Simulation summary

At the r2SCAN+rVV10 level, GaSe2 (P1) (at 300 K) shows a frequency below which heat is carried in 100 nm grains (50%) of 50 cm-1 and a frequency below which heat is carried in 100 nm grains (90%) of 100 cm-1.

According to DFT-r2SCAN, SrMnOSe (P21/m) (at 300 K) has a frequency below which heat is carried in 100 nm grains (50%) of 57 cm-1 and a frequency below which heat is carried in 100 nm grains (90%) of 135 cm-1.

At the r2SCAN+rVV10 level, MgZnSe2 (R3m) (at 300 K) shows a frequency below which heat is carried in 100 nm grains (50%) of 64 cm-1 and a frequency below which heat is carried in 100 nm grains (90%) of 116 cm-1.

At the r2SCAN+U level, FeCrIrO6 (P-31c) (at 300 K) shows a frequency below which heat is carried in 100 nm grains (50%) of 90 cm-1 and a frequency below which heat is carried in 100 nm grains (90%) of 218 cm-1.

At the DFT-r2SCAN level, Cs2Li2SiO4 (P-1) (at 300 K) shows a frequency below which heat is carried in 100 nm grains (50%) of 40 cm-1 and a frequency below which heat is carried in 100 nm grains (90%) of 313 cm-1.

At the r2SCAN+rVV10 level, InGeS3 (C2/m) (at 600 K) shows a frequency below which heat is carried in 100 nm grains (50%) of 73 cm-1 and a frequency below which heat is carried in 100 nm grains (90%) of 192 cm-1.

According to r2SCAN+U, Sr2FeAl3O8 (P21) (at 300 K) has a frequency below which heat is carried in 100 nm grains (50%) of 57 cm-1 and a frequency below which heat is carried in 100 nm grains (90%) of 285 cm-1.

According to DFT-r2SCAN, ZnSn(BO3)2 (R-3) (at 300 K) has a frequency below which heat is carried in 100 nm grains (50%) of 107 cm-1 and a frequency below which heat is carried in 100 nm grains (90%) of 285 cm-1.

According to r2SCAN+U, MoF3 (R-3c) (at 300 K) has a frequency below which heat is carried in 100 nm grains (50%) of 74 cm-1 and a frequency below which heat is carried in 100 nm grains (90%) of 270 cm-1.

According to DFT-r2SCAN, SrPd(PO4)2 (C2/c) (at 600 K) has a frequency below which heat is carried in 100 nm grains (50%) of 69 cm-1 and a frequency below which heat is carried in 100 nm grains (90%) of 552 cm-1.

At the r2SCAN+rVV10 level, C8H10O8P2U (P21/c) (at 300 K) shows a frequency below which heat is carried in 100 nm grains (50%) of 34 cm-1 and a frequency below which heat is carried in 100 nm grains (90%) of 186 cm-1.

According to r2SCAN+U, Fe3OF5 (C2/m) (at 600 K) has a frequency below which heat is carried in 100 nm grains (50%) of 83 cm-1 and a frequency below which heat is carried in 100 nm grains (90%) of 216 cm-1.

According to DFT-r2SCAN, RbAu(IO3)4 (C2) (at 300 K) has a frequency below which heat is carried in 100 nm grains (50%) of 33 cm-1 and a frequency below which heat is carried in 100 nm grains (90%) of 220 cm-1.

According to DFT-r2SCAN, bridgmanite (MgSiO3) (Pnma) (at 600 K) has a frequency below which heat is carried in 100 nm grains (50%) of 162 cm-1 and a frequency below which heat is carried in 100 nm grains (90%) of 544 cm-1.

According to DFT-r2SCAN, NaErO2 (C2/c) (at 600 K) has a frequency below which heat is carried in 100 nm grains (50%) of 66 cm-1 and a frequency below which heat is carried in 100 nm grains (90%) of 249 cm-1.

According to DFT-r2SCAN, SrGa2S4 (Cccm) (at 300 K) has a frequency below which heat is carried in 100 nm grains (50%) of 65 cm-1 and a frequency below which heat is carried in 100 nm grains (90%) of 170 cm-1.

At the DFT-r2SCAN level, Sr3B2S6 (C2/c) (at 600 K) shows a frequency below which heat is carried in 100 nm grains (50%) of 53 cm-1 and a frequency below which heat is carried in 100 nm grains (90%) of 110 cm-1.

According to r2SCAN+rVV10, Ba4SnSb4 (P42/nmc) (at 600 K) has a frequency below which heat is carried in 100 nm grains (50%) of 30 cm-1 and a frequency below which heat is carried in 100 nm grains (90%) of 72 cm-1.

According to DFT-r2SCAN, PbB4O7 (Pmn21) (at 600 K) has a frequency below which heat is carried in 100 nm grains (50%) of 234 cm-1 and a frequency below which heat is carried in 100 nm grains (90%) of 642 cm-1.

According to r2SCAN+rVV10, SrMgSe2 (R-3m) (at 300 K) has a frequency below which heat is carried in 100 nm grains (50%) of 87 cm-1 and a frequency below which heat is carried in 100 nm grains (90%) of 147 cm-1.

According to DFT-r2SCAN, ZrSn2O6 (P-31m) (at 600 K) has a frequency below which heat is carried in 100 nm grains (50%) of 101 cm-1 and a frequency below which heat is carried in 100 nm grains (90%) of 285 cm-1.

According to r2SCAN+rVV10, La3AgGeTe7 (P63) (at 600 K) has a frequency below which heat is carried in 100 nm grains (50%) of 27 cm-1 and a frequency below which heat is carried in 100 nm grains (90%) of 71 cm-1.

According to r2SCAN+rVV10, BaSeS3 (Pnma) (at 300 K) has a frequency below which heat is carried in 100 nm grains (50%) of 41 cm-1 and a frequency below which heat is carried in 100 nm grains (90%) of 132 cm-1.

According to r2SCAN+U, Sr2YFeO5 (Cmc21) (at 300 K) has a frequency below which heat is carried in 100 nm grains (50%) of 83 cm-1 and a frequency below which heat is carried in 100 nm grains (90%) of 237 cm-1.